Within PBEsol, a neutral Se vacancy defect (Vac_{Se}) (next to 1 Pb and 5 Sn) in PbSn4Se5 (lead tin selenide) (No. 12) (30-atom cell, from the pure elements) is found to have an E_f of 2.11 eV.
Within r2SCAN, a neutral Ga vacancy defect (Vac_{Ga}) (site 2 of 6) in ordered Ga0.75Al0.25As0.125Sb0.875 (No. 156) (48-atom cell, from the pure elements) is found to have an E_f of 2.57 eV.
Within AM05, Bi replacing Y (Bi_{Y}) (3-fold site) in Y3InN2 (yttrium indium nitride) (No. 194) (1 in 18) is found to have a density of states within about 0.4 eV of the Fermi energy of 0.364 states/eV per atom.
The (1 0 0) facet of TaVSi (tantalum vanadium silicide) (No. 129) (5.3 Å film) was studied in MS0, where its density of states within about 0.2 eV of the Fermi energy equals 0.757 states/eV per atom.
Within PBEsol, Pb replacing Cu (Pb_{Cu}) in SrCuAs (strontium copper arsenide) (No. 194) (1 in 8) is found to have an energy of substitution of 1.69 eV.
The (1 0 0) facet of MgHg2Se3 (magnesium mercury selenide) (No. 44) (4.3 Å film) was studied in PBEsol, where its VBM depth below vacuum equals 5.65 eV.
the (0 1 0) ordered Ta0.5Nb0.5NiAl2 surface (No. 8) (7.5 Å film) was studied in PBEsol, where its surface energy per unit area equals 2.02 J/m2.
the (11-20) intermetallic YAu2In surface (No. 194) (9.4 Å film) was studied in HSE06, where its density of states within about 0.2 eV of the Fermi energy equals 0.507 states/eV per atom.
Sn replacing Ti (Sn_{Ti}) in antiperovskite Ti3InN (8.33% Sn) was studied in r2SCAN, where its mean dopant-site bond length (CN = 2) equals 2.509 Å and its volume change per atom equals 3.912 %.
Within r2SCAN+D3(BJ), a free-standing 2D crystal of BiSbSe3 (No. 31) (2 layers) is found to have a VBM depth below vacuum of 5.36 eV.
A neutral W vacancy defect (Vac_{W}) in YWO4 (yttrium tungsten oxide) (No. 15) (24-atom cell, from the pure elements) was studied in PBEsol, where its E_f equals 5.13 eV.
ordered Mg0.5Hg0.5S0.25Te0.75 (No. 6) was studied in r2SCAN0 (remark: doubtful: it includes the strain energy of another functional's geometry), where its energy of mixing ΔE_mix (reference states: Mg4STe3 and Hg4STe3, both in space group R3m) equals 3.313 meV/atom.
The (0 0 1) facet of Y5InTe4 (yttrium indium telluride) (No. 87) (9.1 Å film) was studied in r2SCAN, where its WF equals 3.14 eV.
Br replacing O (Br_{O}) (next to 1 V) in ZrV2O7 (zirconium vanadium oxide) (No. 205) (1 in 28) was studied in vdW-DF-cx (remark: doubtful), where its calculated widest band gap in the vicinity of the Fermi level equals 2.285 eV. In experiments on undoped ZrV2O7 (Pa-3), the optical gap is 2.05 eV (ceramic, 298 K, UV-vis absorption).
A neutral Ti antisite on the Hf site (Ti_{Hf}) in ordered Hf0.2Zr0.2Ti0.6N (No. 160) (40-atom cell) was studied in r2SCAN, where its density of states within about 0.4 eV of the Fermi energy equals 0.395 states/eV per atom.
Within HSE06, YFeB (yttrium iron boride) (No. 129) is found to have a density of states within about 0.4 eV of the Fermi energy of 0.468 states/eV per atom, a spin polarization near the Fermi level of -19.62 % and a highest spin moment of any atom of 1.810 Bohr magnetons.
Within HSE06, a neutral Cu vacancy defect (Vac_{Cu}) in intermetallic Pd2CuSn (No. 123) (32-atom cell, from the pure elements) (remark: doubtful: it includes the strain energy of another functional's geometry) is found to have an E_f of 0.48 eV.
Within r2SCAN, LaYO3 (lanthanum yttrium oxide) (No. 12) is found to have an atomic volume of 15.1 Å^3/atom.
Within r2SCAN, IrAgPtNiAl4 (Amm2) is found to have a mean nearest-neighbour (NN) distance of silver for a coordination number of 12 of 2.761 Å.
Within PET-MAD-S 1.6 (machine-learned potential), the (1 0 1) intermetallic AuAgIn4 surface (No. 123) (7.6 Å film) is found to have a surface energy per unit area of 0.63 J/m2.
ordered Sn0.5Si1.5GeC (No. 6) was studied in PET-OMat-S (machine-learned potential) (remark: doubtful: the cell and its end members may not have kept one structure), where its energy of mixing ΔE_mix (reference states: SnSi5C2 and SnGe5C2, both in space group Pmm2) equals 30.59 meV/atom.
Within BLYP, Zn replacing In (Zn_{In}) (site 2 of 3) in intermetallic PtIn5 (No. 69) (1 in 20) (remark: doubtful: it includes the strain energy of another functional's geometry) is found to have an energy of substitution of 0.01 eV.
Within MACE-MPA-0 (machine-learned potential), VSiO3 (No. 15) (remark: not the ground state) is found to have an atomic volume of 11.1 Å^3/atom.
Within SCAN+rVV10, the (11-20) ordered Hg0.5Zn0.5O surface (No. 166) (9.6 Å film) is found to have a CBM depth below vacuum of 4.46 eV.
A neutral In interstitial in RbAgInCl6 (C2) (27-atom cell, from the pure elements) was studied in r2SCAN, where its E_f equals -5.00 eV.
A free-standing 2D crystal of ordered GaTe0.25Se0.25S0.5 was studied in HSE06 (remark: doubtful), where its CBM depth below vacuum equals 3.59 eV.
Within PET-OMat-S+D3(BJ) (machine-learned potential), ordered BiSbS0.5Te2.5 (No. 10) (remark: without LO-TO splitting) is found to have a highest phonon wavenumber at q = 0 (without LO–TO splitting) of 167 1/cm.
A neutral Na vacancy defect (Vac_{Na}) in intermetallic CsNaTlBi (No. 160) (32-atom cell, from the pure elements) was studied in r2SCAN, where its E_f equals 1.19 eV.
A slab cut parallel to the (100) plane of RbIn4I5 (rubidium indium iodide) (about 11 Å thick ({310} on the underlying cubic axes)) was studied in HSE06, where its VBM depth below vacuum equals 4.88 eV.
intermetallic NiAu4Cu3Sn4 (No. 47) was studied in PBEsol, where its density of states within about 0.4 eV of the Fermi energy equals 0.376 states/eV per atom.
Al replacing Zn (Al_{Zn}) in intermetallic MgRhZn (No. 107) (1 in 9) was studied in PBEsol, where its density of states within about 0.4 eV of the Fermi energy equals 0.296 states/eV per atom.
The (10-10) surface of UCoAl (P-62m) (22.3 Å film) was studied in PBEsol, where its WF equals 3.21 eV.